First-principles data

crystal	space group	functional	result
Ba3Cu	P4/mmm	r2SCAN meta-GGA	ε2 at 3 eV excluding the intraband (Drude) term 5.5; ε2 at 5 eV excluding the intraband (Drude) term 3.0
PdCu4Zn	C2/m	r2SCAN meta-GGA	ε2 at 0.5 eV excluding the intraband (Drude) term 60; ε2 at 0.75 eV excluding the intraband (Drude) term 37; ε2 at 1 eV excluding the intraband (Drude) term 27; ε2 at 1.25 eV excluding the intraband (Drude) term 22; ε2 at 1.5 eV excluding the intraband (Drude) term 11; ε2 at 2 eV excluding the intraband (Drude) term 10
SrSbAs	P2_1/m	r2SCAN+rVV10	ε2 at 3 eV excluding the intraband (Drude) term 7.8; ε2 at 5 eV excluding the intraband (Drude) term 8.8
ScMg2Cu3	P4/mmm	r2SCAN meta-GGA	ε2 at 0.5 eV excluding the intraband (Drude) term 110; ε2 at 0.75 eV excluding the intraband (Drude) term 46; ε2 at 1 eV excluding the intraband (Drude) term 21; ε2 at 1.25 eV excluding the intraband (Drude) term 15; ε2 at 1.5 eV excluding the intraband (Drude) term 15; ε2 at 2 eV excluding the intraband (Drude) term 11
Ti3TaC2	R-3m	r2SCAN meta-GGA	ε2 at 3 eV excluding the intraband (Drude) term 12; ε2 at 5 eV excluding the intraband (Drude) term 9.8
La5Sb4Te	Immm	r2SCAN+rVV10	ε2 at 3 eV excluding the intraband (Drude) term 10; ε2 at 5 eV excluding the intraband (Drude) term 9.6
CaMo2B6	Immm	r2SCAN meta-GGA	ε2 at 3 eV excluding the intraband (Drude) term 11; ε2 at 5 eV excluding the intraband (Drude) term 10
Sc4HfCu5	P4/mmm	r2SCAN meta-GGA	ε2 at 0.5 eV excluding the intraband (Drude) term 87; ε2 at 0.75 eV excluding the intraband (Drude) term 43; ε2 at 1 eV excluding the intraband (Drude) term 17; ε2 at 1.25 eV excluding the intraband (Drude) term 10; ε2 at 1.5 eV excluding the intraband (Drude) term 8.5; ε2 at 2 eV excluding the intraband (Drude) term 8.2
SrMgCu	P-62m	r2SCAN meta-GGA	ε2 at 3 eV excluding the intraband (Drude) term 5.9; ε2 at 5 eV excluding the intraband (Drude) term 2.1
Ca2Pd2Au	C2/c	r2SCAN meta-GGA	ε2 at 0.5 eV excluding the intraband (Drude) term 35; ε2 at 0.75 eV excluding the intraband (Drude) term 42; ε2 at 1 eV excluding the intraband (Drude) term 25; ε2 at 1.25 eV excluding the intraband (Drude) term 21; ε2 at 1.5 eV excluding the intraband (Drude) term 20; ε2 at 2 eV excluding the intraband (Drude) term 13
WFe4Ru	F-43m	r2SCAN meta-GGA	ε2 at 3 eV excluding the intraband (Drude) term 21; ε2 at 5 eV excluding the intraband (Drude) term 12
Ni3Zn4	P6_3/m	r2SCAN meta-GGA	ε2 at 0.5 eV excluding the intraband (Drude) term 70; ε2 at 0.75 eV excluding the intraband (Drude) term 52; ε2 at 1 eV excluding the intraband (Drude) term 35; ε2 at 1.25 eV excluding the intraband (Drude) term 31; ε2 at 1.5 eV excluding the intraband (Drude) term 24; ε2 at 2 eV excluding the intraband (Drude) term 14
Sr2CaAg6	P6/mmm	r2SCAN meta-GGA	ε2 at 3 eV excluding the intraband (Drude) term 4.3; ε2 at 5 eV excluding the intraband (Drude) term 3.3
Sr2Pd3P3	Immm	r2SCAN meta-GGA	ε2 at 3 eV excluding the intraband (Drude) term 8.4; ε2 at 5 eV excluding the intraband (Drude) term 6.2
Ba2ZnGa3Al4	P-4m2	r2SCAN meta-GGA	ε2 at 3 eV excluding the intraband (Drude) term 19; ε2 at 5 eV excluding the intraband (Drude) term 5.0
Zr6IrSn2	P-62m	r2SCAN meta-GGA	ε2 at 3 eV excluding the intraband (Drude) term 13; ε2 at 5 eV excluding the intraband (Drude) term 10
MgZrIr2	P4/mmm	r2SCAN meta-GGA	ε2 at 0.5 eV excluding the intraband (Drude) term 36; ε2 at 0.75 eV excluding the intraband (Drude) term 46; ε2 at 1 eV excluding the intraband (Drude) term 41; ε2 at 1.25 eV excluding the intraband (Drude) term 39; ε2 at 1.5 eV excluding the intraband (Drude) term 35; ε2 at 2 eV excluding the intraband (Drude) term 26
Ca6Tl5Sn	Cmmm	r2SCAN meta-GGA	ε2 at 0.5 eV excluding the intraband (Drude) term 59; ε2 at 0.75 eV excluding the intraband (Drude) term 30; ε2 at 1 eV excluding the intraband (Drude) term 24; ε2 at 1.25 eV excluding the intraband (Drude) term 19; ε2 at 1.5 eV excluding the intraband (Drude) term 13; ε2 at 2 eV excluding the intraband (Drude) term 6.2
Yb5Pb3	P6_3/mcm	r2SCAN meta-GGA	ε2 at 0.5 eV excluding the intraband (Drude) term 21; ε2 at 0.75 eV excluding the intraband (Drude) term 15; ε2 at 1 eV excluding the intraband (Drude) term 22; ε2 at 1.25 eV excluding the intraband (Drude) term 20; ε2 at 1.5 eV excluding the intraband (Drude) term 17; ε2 at 2 eV excluding the intraband (Drude) term 16
ThPb3	Pm-3m	r2SCAN meta-GGA	ε2 at 3 eV excluding the intraband (Drude) term 13; ε2 at 5 eV excluding the intraband (Drude) term 9.5
Ca4MgPd3	I4/mcm	r2SCAN meta-GGA	ε2 at 3 eV excluding the intraband (Drude) term 6.3; ε2 at 5 eV excluding the intraband (Drude) term 3.1
Pd6Au2Sb	C2/m	r2SCAN meta-GGA	ε2 at 3 eV excluding the intraband (Drude) term 9.7; ε2 at 5 eV excluding the intraband (Drude) term 5.8
TaNb4Pt	P2_1/m	r2SCAN meta-GGA	ε2 at 3 eV excluding the intraband (Drude) term 18; ε2 at 5 eV excluding the intraband (Drude) term 14
Pd6PtGa2	Fmmm	r2SCAN meta-GGA	ε2 at 3 eV excluding the intraband (Drude) term 9.6; ε2 at 5 eV excluding the intraband (Drude) term 5.8
La2Pt6GaB	I4mm	r2SCAN meta-GGA	ε2 at 3 eV excluding the intraband (Drude) term 15; ε2 at 5 eV excluding the intraband (Drude) term 6.8
Sr2AuGe	P2_1/m	r2SCAN meta-GGA	ε2 at 3 eV excluding the intraband (Drude) term 8.2; ε2 at 5 eV excluding the intraband (Drude) term 4.7
Sc2NbNi9	P4/mmm	r2SCAN meta-GGA	ε2 at 0.5 eV excluding the intraband (Drude) term 6.7; ε2 at 0.75 eV excluding the intraband (Drude) term 11; ε2 at 1 eV excluding the intraband (Drude) term 28; ε2 at 1.25 eV excluding the intraband (Drude) term 37; ε2 at 1.5 eV excluding the intraband (Drude) term 46; ε2 at 2 eV excluding the intraband (Drude) term 40
HfRhZn11	C2/m	r2SCAN meta-GGA	ε2 at 3 eV excluding the intraband (Drude) term 19; ε2 at 5 eV excluding the intraband (Drude) term 7.8
Nb2AlB6	P6/mmm	r2SCAN meta-GGA	ε2 at 3 eV excluding the intraband (Drude) term 16; ε2 at 5 eV excluding the intraband (Drude) term 8.5
VMnRuRh	F-43m	r2SCAN meta-GGA	ε2 at 0.5 eV excluding the intraband (Drude) term 67; ε2 at 0.75 eV excluding the intraband (Drude) term 60; ε2 at 1 eV excluding the intraband (Drude) term 46; ε2 at 1.25 eV excluding the intraband (Drude) term 41; ε2 at 1.5 eV excluding the intraband (Drude) term 50; ε2 at 2 eV excluding the intraband (Drude) term 44
ZrRh2Al5	I4/mmm	r2SCAN meta-GGA	ε2 at 3 eV excluding the intraband (Drude) term 15; ε2 at 5 eV excluding the intraband (Drude) term 11
LaRh5SnP2	P4/mmm	r2SCAN meta-GGA	ε2 at 3 eV excluding the intraband (Drude) term 12; ε2 at 5 eV excluding the intraband (Drude) term 7.2